Calculated properties

1. cubic tantalum(IV) carbide (TaC) in #225, diffusion of interstitial titanium: PBEsol on r2SCAN geometries (remark: not checked against measurements) migration barrier (in all three dimensions) 0.60 eV, solution energy at the highest saddle (against bulk Ti) 9.61 eV
2. monoclinic zirconium(IV) oxide, diffusion of oxygen-site chlorine via oxygen vacancies, path: the lowest for long-range travel within one plane, charge +1: r2SCAN (remark: not checked against measurements) migration barrier 2.45 eV
3. cubic trimolybdenum silicide (Mo₃Si) in #223, Mo_Si–V_Si defect complex: r2SCAN (remark: this method missed its lab check on diffusion in compounds) migration barrier 4.01 eV, activation energy of diffusion, formation plus migration (stoichiometric crystal at 300 °C) 8.95 eV, migration barrier counted from the lowest metastable state on its path 3.39 eV
4. Rh(ads) on the CsCl-type RhAl(210) surface (Al termination), ideal cut, lowest-energy termination: RPBE (remark: the same calculation in r2SCAN missed its lab check on pure metals' adatoms; uses lower magnetic states in which it wasn't relaxed) migration barrier (along [001]) 1.42 eV, activation energy of diffusion, formation plus migration (along [001], stoichiometric crystal at 300 °C) 1.85 eV
5. tetragonal titanium trialuminide (TiAl₃) in #139, vacancy-mediated gold diffusion, on Al's site, paired with a vacancy of Al: r2SCAN (remark: not checked against measurements; activation energies built on it missed their lab check) migration barrier (within the (001) plane) 1.46 eV, upper bound on the migration barrier (in all three dimensions) 2.08 eV, top of the highest hop in which the guest moves (above the lowest guest-vacancy pair) 1.46 eV
6. hexagonal zirconium boride (ZrB₂) in #191, zirconium vacancy hopping, self-diffusion: optB86b-vdW on r2SCAN geometries (remark: not checked against measurements; activation energies built on it missed their lab check) migration barrier (within the (001) plane) 6.06 eV, upper bound on the migration barrier (in all three dimensions) 8.27 eV
7. hexagonal elemental ruthenium (Ru) in #194, vacancy-mediated titanium diffusion, on Ru's site, paired with a vacancy of Ru: PBEsol on r2SCAN geometries (remark: not checked against measurements) migration barrier (in all three dimensions) 2.34 eV, top of the highest hop in which the guest moves (above the lowest guest-vacancy pair) 0.73 eV, solute-vacancy binding energy (positive if they attract) 0.10 eV
8. diffusion of the Si vacancy along the coincidence interface of Si-terminated CoSi2(111) with two sheets of graphene, matched at 3:7 surface cells, rotated by 10.9°, graphene strained by 0.1% and 0.1%: r2SCAN+rVV10 (remark: the same calculation in r2SCAN missed its lab check; an idealized interface) migration barrier (along [-101]) 1.46 eV, migration barrier (along [1-21]) 1.46 eV, migration barrier in the easiest direction minus the bulk's -0.47 eV, migration barrier in the easiest direction minus the bulk's, plus the segregation energy -1.42 eV